Simulation summary

Within PBE0-D3(BJ)//ωB97X-D3(BJ), the Si(OH)3 + H⁺ + 2e⁻ channel in the electron ionization of gas-phase SiH(OH)3 (remark: not checked against measurements) is found to have a reaction threshold energy from thermochemistry at 0 K of 17.54 eV.

the gas-phase dissociative electron attachment e⁻ + TiCp(OMe)2 → Ti(OMe)2 + Cp⁻ was studied in PBE0-D3(BJ)//ωB97X-D3(BJ) (remark: not checked against measurements), where its reaction threshold energy from thermochemistry at 0 K equals 2.24 eV.